{"compound": "Ta2Mo2S5Se3", "space_group": "P3m1", "system": "Ta-site Sb (next to 3 S and 3 Se), 1 of 6 replaced", "method": "HSE06+D3(BJ)", "mean density of states in a window of roughly ±0.4 eV centred on EF [states/eV per atom]": 0.266}
{"compound": "MoPd3", "space_group": "R-3m", "system": "(11-20) surface plane, 11.0 Å thick film", "method": "r2SCAN+rVV10+SOC", "computed energy band gap [eV]": 0.00}
{"compound": "Mo5S7SeTe2", "space_group": "Cm", "method": "HISS", "computed energy band gap [eV]": 1.39}
{"compound": "InAl2NP2", "space_group": "Imm2", "system": "(1 0 0) surface plane, 3.8 Å thick film", "method": "r2SCAN+D4", "CBM depth below vacuum [eV]": 3.29}
{"compound": "Ag2ZnSnSTe3", "space_group": "Cm", "system": "Te-site As (site 2 of 2), 1 of 12 replaced", "method": "r2SCAN", "lattice parameter a [Å]": 8.334, "unit cell dimension b [Å]": 8.662, "unit-cell parameter c [Å]": 7.657, "average of the 4 shortest interatomic distances from the doping site [Å]": 2.530, "relative variation of the volume per atom [%]": -1.793}
{"compound": "Sc3GeS2", "space_group": "P-3m1", "system": "Bi substituting for Ge, 1 in 4", "method": "HSE06", "mean density of states in a window of roughly ±0.4 eV centred on EF [states/eV per atom]": 0.309}
{"compound": "Al", "system": "(10-11) film, about 11 Å thick", "method": "WC", "mean density of states in a window of roughly ±0.2 eV centred on EF [states/eV per atom]": 0.481}
{"compound": "Ba3ZrRu2O9", "space_group": "P63/mmc", "method": "MS0", "mean density of states in a window of roughly ±0.4 eV centred on EF [states/eV per atom]": 0.439}
{"compound": "In6GaSn2", "space_group": "C2/m", "system": "(1 0 0) surface plane, 18.6 Å thick film", "method": "HSE06", "E_vac − EF [eV]": 4.10}
{"compound": "BeCdHg6Se8", "space_group": "P-42m", "system": "neutral Hg monovacancy (site 3 of 3), vs. pure elements, 32 atoms/cell", "method": "PET-OMat-S (machine-learned potential)", "defect formation enthalpy ΔHf [eV]": 1.66}
{"compound": "Hg3ZnSe2Te2", "space_group": "R3m", "method": "MACE-MPA-0 (machine-learned potential)", "heat of formation [eV per atom]": -0.26}
{"compound": "B1 YN", "system": "Y-site Re, 1 of 16 replaced", "method": "r2SCAN", "lattice parameter a [Å]": 4.846, "average of the 6 shortest interatomic distances from the doping site [Å]": 2.302, "relative variation of the volume per atom [%]": -3.017}